Relaxed structures from a DFT study of interstitial Mg at the perfect basal screw dislocation in AlN (P63mc)

They can include metastable forms and reference structures, such as a clean host or a free molecule. Learned potentials proposed many of the starting structures, and made any amorphous part.

The defect in the perfect supercell (Al288MgN288, charge -2), relaxed in r2SCAN:
577
Lattice="16.144 -14.9349 0 16.144 14.9349 0 0 0 12.4276" pbc="T T T"
Al 14.321 -12.458 0.016
N 14.336 -10.546 0.005
N 19.749 -10.452 0.01
Al 12.541 -9.963 0.01
Al 17.934 -9.883 0.032
N 12.549 -8.063 0.005
N 23.32 -8.06 0
N 17.944 -8.002 0.017
Al 8.969 -7.491 0.003
Al 14.332 -7.444 0.015
Al 19.739 -7.434 0.01
N 8.973 -5.592 0.001
N 14.342 -5.554 0.009
N 25.116 -5.579 0.004
N 19.735 -5.545 0.005
Al 7.178 -5.011 0.003
Al 12.547 -4.982 0.002
Al 17.934 -4.978 0
Al 23.327 -4.977 0.003
N 7.179 -3.11 0.002
N 17.936 -3.08 0.001
N 23.322 -3.081 0.004
N 28.684 -3.106 0.012
Al 3.619 -2.583 0.015
Al 8.965 -2.508 0
Al 14.345 -2.5 -0.001
Al 19.732 -2.498 0.001
Al 25.117 -2.501 0.005
N 3.745 -0.733 0.026
N 14.345 -0.602 0
N 19.731 -0.6 0.002
N 25.113 -0.603 0.006
N 30.468 -0.616 0.02
Mg 1.758 -0.282 0.009
Al 17.936 -0.017 0.001
Al 23.32 -0.016 0.004
Al 28.689 -0.022 0.012
N 17.936 1.881 0.001
N 23.32 1.882 0.003
N 28.684 1.883 0.008
Al 14.344 2.466 0
Al 19.731 2.465 0.002
Al 25.114 2.469 0.005
N 8.963 4.37 -0.001
N 14.344 4.364 0.002
N 19.73 4.362 0.002
N 25.115 4.367 0.004
Al 12.549 4.95 0.001
Al 17.935 4.945 0.004
Al 23.321 4.948 0.004
Al 7.179 4.975 0
N 12.546 6.845 0.003
N 17.934 6.841 0.006
N 23.324 6.843 0.004
Al 14.341 7.42 0.011
Al 19.731 7.419 0.008
Al 8.973 7.457 0.002
N 14.333 9.306 0.021
N 19.733 9.31 0.012
Al 12.552 9.93 0.009
Al 17.94 9.902 0.024
N 17.939 11.796 0.037
Al 14.339 12.41 0.01
Al 3.646 2.633 0.102
N 15.256 -13.052 1.545
Al 17.049 -12.463 1.53
Al 4.502 -0.045 1.545
Al 9.861 -0.019 1.549
N 9.855 1.882 1.546
N 11.656 -10.562 1.561
N 17.044 -10.549 1.554
Al 15.245 -9.96 1.557
Al 20.649 -9.911 1.579
N 9.865 -8.077 1.556
N 15.246 -8.057 1.552
N 20.638 -8.027 1.565
Al 11.654 -7.48 1.559
Al 22.434 -7.457 1.556
Al 17.035 -7.447 1.564
N 6.287 -5.61 1.555
N 11.657 -5.581 1.556
N 17.035 -5.554 1.56
N 22.428 -5.563 1.556
Al 9.863 -4.996 1.554
Al 15.242 -4.973 1.559
Al 20.633 -4.972 1.558
Al 26.012 -4.992 1.558
N 4.501 -3.152 1.58
N 9.865 -3.097 1.551
N 15.244 -3.079 1.555
N 20.631 -3.077 1.557
N 26.007 -3.093 1.56
Al 6.278 -2.517 1.557
Al 11.655 -2.503 1.553
Al 17.039 -2.496 1.554
Al 22.426 -2.496 1.557
Al 27.802 -2.507 1.565
N 6.305 -0.613 1.567
N 11.656 -0.604 1.552
N 17.038 -0.599 1.554
N 22.423 -0.599 1.558
N 27.795 -0.607 1.568
Al 15.243 -0.017 1.553
Al 20.629 -0.016 1.555
Al 26.008 -0.017 1.562
Al 31.381 -0.038 1.58
N 4.493 1.889 1.562
N 15.243 1.881 1.553
N 20.629 1.881 1.555
N 26.007 1.882 1.56
Al 6.289 2.479 1.56
Al 11.652 2.468 1.551
Al 17.037 2.464 1.554
Al 22.424 2.465 1.557
Al 27.799 2.473 1.564
N 6.28 4.384 1.554
N 11.654 4.366 1.555
N 17.038 4.36 1.556
N 22.424 4.362 1.557
Al 15.243 4.946 1.558
Al 20.629 4.944 1.557
Al 9.864 4.961 1.552
Al 26.007 4.959 1.559
N 15.243 6.84 1.562
N 20.632 6.839 1.558
N 9.863 6.86 1.554
Al 11.658 7.445 1.557
Al 17.036 7.427 1.562
Al 22.426 7.43 1.556
N 11.656 9.344 1.563
N 17.033 9.321 1.569
Al 15.238 9.914 1.562
Al 20.635 9.9 1.568
N 15.226 11.805 1.565
Al 17.02 12.397 1.601
N 0.817 -0.676 1.705
N 17.944 -13.051 3.092
Al 14.361 -12.465 3.111
N 14.354 -10.56 3.109
N 19.736 -10.549 3.103
Al 12.559 -9.973 3.111
Al 17.938 -9.959 3.108
N 12.557 -8.072 3.108
N 17.939 -8.055 3.107
N 23.323 -8.063 3.107
Al 8.968 -7.49 3.109
Al 14.348 -7.476 3.11
Al 19.73 -7.453 3.112
N 8.971 -5.592 3.108
N 14.348 -5.576 3.109
N 19.73 -5.558 3.109
N 25.115 -5.579 3.112
Al 7.176 -5.006 3.107
Al 12.554 -4.99 3.107
Al 17.936 -4.972 3.11
Al 23.325 -4.981 3.111
N 7.183 -3.108 3.106
N 12.556 -3.091 3.105
N 17.937 -3.077 3.109
N 23.322 -3.084 3.111
N 28.697 -3.101 3.118
Al 3.589 -2.525 3.106
Al 8.97 -2.51 3.106
Al 14.346 -2.497 3.107
Al 19.732 -2.493 3.108
Al 25.116 -2.501 3.114
N 3.593 -0.617 3.106
N 8.979 -0.609 3.108
N 14.347 -0.601 3.107
N 19.73 -0.597 3.109
N 25.113 -0.603 3.116
N 30.472 -0.608 3.14
Al 1.786 -0.037 3.131
Al 7.187 -0.021 3.108
Al 12.553 -0.016 3.104
Al 17.935 -0.016 3.108
Al 23.321 -0.015 3.112
Al 28.695 -0.017 3.122
N 7.181 1.885 3.105
N 12.551 1.881 3.104
N 17.935 1.88 3.108
N 23.321 1.881 3.111
N 28.706 1.886 3.112
Al 3.59 2.477 3.116
Al 8.972 2.474 3.105
Al 14.345 2.466 3.107
Al 19.73 2.463 3.109
Al 25.115 2.469 3.114
N 8.971 4.374 3.107
N 14.345 4.362 3.11
N 19.73 4.359 3.109
N 25.114 4.367 3.112
Al 17.935 4.944 3.11
Al 7.183 4.972 3.107
Al 12.554 4.956 3.107
Al 23.32 4.951 3.11
N 17.936 6.839 3.113
N 23.322 6.847 3.11
N 12.553 6.853 3.109
Al 14.348 7.438 3.114
Al 19.731 7.423 3.111
Al 8.974 7.457 3.109
N 14.346 9.335 3.12
N 19.73 9.315 3.113
Al 12.557 9.936 3.114
Al 17.939 9.913 3.12
N 17.945 11.803 3.135
Al 14.348 12.426 3.119
N 15.258 -13.051 4.668
Al 17.051 -12.463 4.665
N 11.662 -10.564 4.663
N 17.048 -10.557 4.656
Al 15.25 -9.97 4.663
Al 20.633 -9.954 4.655
N 9.869 -8.079 4.66
N 15.249 -8.066 4.662
N 20.632 -8.054 4.656
Al 11.659 -7.483 4.66
Al 17.038 -7.462 4.658
Al 22.427 -7.467 4.658
N 6.28 -5.603 4.659
N 11.661 -5.584 4.66
N 17.038 -5.565 4.659
N 22.424 -5.569 4.661
Al 9.867 -4.999 4.659
Al 15.243 -4.982 4.659
Al 20.632 -4.971 4.659
Al 26.015 -4.99 4.664
N 4.492 -3.117 4.654
N 9.872 -3.1 4.656
N 15.245 -3.084 4.659
N 20.631 -3.076 4.66
N 26.012 -3.092 4.666
Al 6.282 -2.519 4.655
Al 11.66 -2.505 4.658
Al 17.038 -2.495 4.661
Al 22.425 -2.495 4.662
Al 27.808 -2.504 4.67
N 0.912 -0.605 4.715
N 6.287 -0.614 4.654
N 11.664 -0.607 4.658
N 17.038 -0.599 4.662
N 22.422 -0.599 4.664
N 27.804 -0.604 4.678
Al 4.49 -0.03 4.651
Al 9.874 -0.018 4.656
Al 15.243 -0.016 4.661
Al 20.628 -0.016 4.663
Al 26.014 -0.016 4.669
Al 31.403 -0.024 4.68
N 4.49 1.882 4.656
N 9.869 1.882 4.656
N 15.242 1.881 4.661
N 20.628 1.881 4.662
N 26.016 1.883 4.665
Al 6.283 2.477 4.654
Al 11.66 2.471 4.659
Al 17.037 2.464 4.662
Al 22.423 2.465 4.663
Al 27.813 2.471 4.668
N 6.281 4.381 4.657
N 11.66 4.369 4.661
N 17.036 4.36 4.663
N 22.423 4.36 4.662
Al 15.243 4.949 4.663
Al 20.63 4.942 4.661
Al 9.871 4.964 4.658
Al 26.012 4.957 4.662
N 15.243 6.845 4.665
N 20.633 6.835 4.659
N 9.868 6.863 4.66
Al 11.662 7.45 4.663
Al 17.037 7.43 4.664
Al 22.423 7.434 4.66
N 11.66 9.348 4.667
N 17.035 9.324 4.668
Al 15.248 9.932 4.667
Al 20.629 9.919 4.657
N 15.252 11.835 4.673
Al 17.051 12.426 4.676
N 17.947 -13.039 6.245
Al 14.367 -12.464 6.226
N 14.349 -10.558 6.216
N 19.739 -10.54 6.213
Al 12.557 -9.971 6.214
Al 17.94 -9.933 6.198
N 12.556 -8.069 6.214
N 23.325 -8.06 6.21
N 17.945 -8.037 6.204
Al 8.97 -7.492 6.212
Al 14.345 -7.468 6.21
Al 19.732 -7.439 6.197
N 8.975 -5.594 6.21
N 14.347 -5.571 6.21
N 25.115 -5.578 6.216
N 19.731 -5.549 6.208
Al 7.181 -5.011 6.209
Al 12.553 -4.989 6.212
Al 17.934 -4.976 6.213
Al 23.326 -4.978 6.212
N 7.19 -3.112 6.202
N 12.555 -3.091 6.213
N 17.936 -3.079 6.214
N 23.321 -3.083 6.214
N 28.705 -3.096 6.222
Al 3.6 -2.535 6.208
Al 8.974 -2.511 6.207
Al 14.347 -2.5 6.213
Al 19.731 -2.497 6.215
Al 25.116 -2.501 6.218
N 3.605 -0.625 6.202
N 8.982 -0.61 6.205
N 14.348 -0.602 6.214
N 19.73 -0.599 6.216
N 25.111 -0.603 6.218
N 30.514 -0.603 6.244
Al 7.191 -0.023 6.197
Al 12.555 -0.017 6.213
Al 17.935 -0.016 6.216
Al 23.32 -0.016 6.217
Al 28.715 -0.019 6.229
N 7.185 1.883 6.2
N 12.552 1.881 6.214
N 17.935 1.881 6.216
N 23.321 1.882 6.216
N 28.713 1.884 6.223
Al 3.593 2.485 6.195
Al 8.976 2.474 6.207
Al 14.346 2.466 6.215
Al 19.73 2.464 6.216
Al 25.115 2.469 6.216
N 8.974 4.374 6.209
N 14.346 4.363 6.216
N 19.73 4.361 6.216
N 25.115 4.367 6.215
Al 17.934 4.943 6.216
Al 23.322 4.948 6.213
Al 7.188 4.975 6.203
Al 12.555 4.956 6.215
N 17.934 6.837 6.216
N 23.325 6.843 6.209
N 12.554 6.855 6.217
Al 14.349 7.44 6.216
Al 19.729 7.414 6.207
Al 8.975 7.459 6.212
N 14.349 9.338 6.218
N 19.728 9.302 6.198
Al 12.559 9.938 6.219
Al 17.942 9.909 6.213
N 17.949 11.806 6.218
Al 14.357 12.429 6.229
Al 1.814 -0.021 6.262
N 17.02 -10.482 7.729
Al 20.671 -9.866 7.714
N 20.646 -7.996 7.741
N 4.529 -3.208 7.703
N 6.311 -0.62 7.739
Al 4.513 -0.059 7.745
N 4.499 1.883 7.744
Al 6.298 2.48 7.744
Al 20.649 9.859 7.737
N 15.277 -13.043 7.792
Al 17.049 -12.384 7.782
N 11.658 -10.56 7.767
Al 15.233 -9.933 7.761
N 9.865 -8.078 7.766
N 15.235 -8.038 7.769
Al 11.654 -7.479 7.764
Al 17.039 -7.466 7.766
Al 22.441 -7.445 7.761
N 6.301 -5.628 7.762
N 11.658 -5.58 7.765
N 17.038 -5.564 7.764
N 22.433 -5.554 7.768
Al 9.864 -4.998 7.765
Al 15.244 -4.979 7.763
Al 20.632 -4.979 7.767
Al 26.013 -4.991 7.769
N 9.866 -3.098 7.764
N 15.245 -3.082 7.766
N 20.63 -3.08 7.768
N 26.009 -3.093 7.77
Al 6.287 -2.529 7.751
Al 11.656 -2.503 7.765
Al 17.038 -2.498 7.768
Al 22.424 -2.498 7.769
Al 27.804 -2.506 7.773
N 0.938 -0.646 7.807
N 11.659 -0.604 7.765
N 17.038 -0.6 7.769
N 22.422 -0.6 7.77
N 27.796 -0.606 7.769
Al 9.865 -0.019 7.762
Al 15.243 -0.017 7.768
Al 20.628 -0.016 7.769
Al 26.009 -0.016 7.769
Al 31.43 -0.025 7.809
N 9.858 1.882 7.766
N 15.243 1.881 7.769
N 20.628 1.881 7.769
N 26.01 1.883 7.769
Al 11.654 2.469 7.767
Al 17.037 2.464 7.77
Al 22.423 2.466 7.769
Al 27.802 2.474 7.767
N 6.287 4.388 7.754
N 11.655 4.367 7.767
N 17.038 4.361 7.771
N 22.424 4.363 7.768
Al 15.243 4.947 7.768
Al 20.629 4.945 7.768
Al 9.865 4.962 7.766
Al 26.008 4.959 7.768
N 15.244 6.842 7.767
N 20.632 6.842 7.766
N 9.864 6.862 7.767
Al 11.659 7.447 7.769
Al 17.037 7.426 7.767
Al 22.433 7.419 7.766
N 11.658 9.345 7.769
N 17.037 9.324 7.768
Al 15.242 9.917 7.775
N 15.244 11.817 7.782
Al 17.039 12.377 7.759
N 3.754 -0.885 9.205
Al 3.697 2.751 9.161
Al 14.329 -12.449 9.316
N 14.346 -10.538 9.325
N 19.806 -10.361 9.29
Al 12.545 -9.962 9.319
Al 17.932 -9.967 9.309
N 12.547 -8.062 9.32
N 23.318 -8.058 9.319
N 17.938 -8.041 9.315
Al 8.971 -7.492 9.321
Al 19.731 -7.46 9.314
Al 14.33 -7.44 9.311
N 8.974 -5.593 9.32
N 14.341 -5.551 9.316
N 19.733 -5.559 9.319
N 25.116 -5.579 9.323
Al 7.178 -5.017 9.317
Al 12.547 -4.981 9.319
Al 17.936 -4.982 9.32
Al 23.328 -4.974 9.322
N 7.178 -3.117 9.311
N 12.55 -3.085 9.32
N 17.936 -3.082 9.321
N 23.323 -3.079 9.322
N 28.69 -3.105 9.324
Al 3.668 -2.712 9.282
Al 8.966 -2.511 9.315
Al 14.346 -2.502 9.321
Al 19.731 -2.498 9.322
Al 25.117 -2.5 9.324
N 8.971 -0.609 9.313
N 14.346 -0.603 9.321
N 19.73 -0.6 9.323
N 25.113 -0.601 9.324
N 30.458 -0.612 9.317
Al 7.175 -0.028 9.305
Al 12.552 -0.018 9.32
Al 17.936 -0.017 9.322
Al 23.32 -0.016 9.323
Al 28.686 -0.017 9.322
N 7.155 1.884 9.317
N 12.55 1.881 9.32
N 17.936 1.881 9.323
N 23.32 1.882 9.323
N 28.69 1.888 9.322
Al 8.959 2.471 9.319
Al 14.344 2.466 9.322
Al 19.73 2.465 9.323
Al 25.114 2.468 9.323
N 8.964 4.372 9.319
N 14.344 4.364 9.323
N 19.73 4.363 9.323
N 25.116 4.366 9.323
Al 17.935 4.947 9.323
Al 23.322 4.946 9.323
Al 7.177 4.976 9.316
Al 12.549 4.951 9.322
N 12.547 6.847 9.323
N 17.936 6.846 9.324
N 23.326 6.84 9.322
Al 14.342 7.422 9.318
Al 19.734 7.421 9.321
Al 8.972 7.457 9.321
N 14.337 9.31 9.314
N 19.74 9.32 9.316
Al 12.554 9.931 9.324
Al 17.938 9.89 9.32
N 17.953 11.793 9.323
Al 14.344 12.416 9.338
N 17.973 -12.484 9.409
Al 1.888 -0.531 9.45
Al 2.547 1.343 10.716
Al 4.455 -0.206 10.826
N 4.386 1.957 10.838
N 16.832 14.058 10.821
N 15.213 -13.038 10.879
Al 16.827 -12.142 10.901
N 11.658 -10.558 10.878
N 16.969 -10.327 10.918
Al 15.169 -9.856 10.884
Al 20.66 -9.876 10.882
N 9.865 -8.077 10.876
N 15.209 -7.988 10.876
N 20.641 -8 10.884
Al 11.654 -7.476 10.876
Al 17.035 -7.468 10.87
Al 22.437 -7.446 10.875
N 6.297 -5.621 10.875
N 11.658 -5.577 10.875
N 17.038 -5.563 10.874
N 22.432 -5.555 10.875
Al 9.862 -4.996 10.874
Al 15.242 -4.983 10.875
Al 20.632 -4.977 10.873
Al 26.013 -4.992 10.878
N 4.515 -3.188 10.886
N 9.861 -3.096 10.872
N 15.243 -3.084 10.875
N 20.631 -3.079 10.875
N 26.007 -3.093 10.878
Al 6.288 -2.535 10.871
Al 11.652 -2.501 10.873
Al 17.038 -2.499 10.874
Al 22.425 -2.497 10.877
Al 27.803 -2.51 10.881
N 6.296 -0.623 10.854
N 11.653 -0.603 10.873
N 17.038 -0.601 10.875
N 22.423 -0.599 10.878
N 27.796 -0.608 10.881
Al 31.366 -0.051 10.874
Al 9.858 -0.02 10.87
Al 15.243 -0.017 10.874
Al 20.628 -0.017 10.876
Al 26.008 -0.017 10.88
N 9.853 1.881 10.87
N 15.243 1.881 10.875
N 20.628 1.881 10.876
N 26.007 1.883 10.878
Al 6.256 2.478 10.863
Al 11.65 2.467 10.873
Al 17.037 2.465 10.876
Al 22.423 2.465 10.877
Al 27.797 2.475 10.879
N 6.276 4.384 10.873
N 11.651 4.364 10.875
N 17.037 4.362 10.877
N 22.424 4.363 10.877
Al 15.243 4.948 10.876
Al 20.629 4.946 10.877
Al 9.861 4.96 10.873
Al 26.007 4.959 10.877
N 15.242 6.846 10.878
N 20.632 6.844 10.877
N 9.862 6.86 10.875
Al 11.658 7.444 10.877
Al 17.038 7.428 10.881
Al 22.432 7.422 10.876
N 11.658 9.342 10.879
N 17.035 9.33 10.884
Al 15.212 9.866 10.884
Al 20.645 9.87 10.887
N 15.17 11.729 10.888
Al 16.967 12.257 10.905
N 17.96 -12.883 12.31
N 12.55 -3.085 12.426
N 8.964 -0.606 12.424
Al 7.162 -0.03 12.421
Al 12.551 -0.017 12.426
N 7.146 1.882 12.413
N 12.549 1.881 12.426
Al 8.954 2.469 12.421
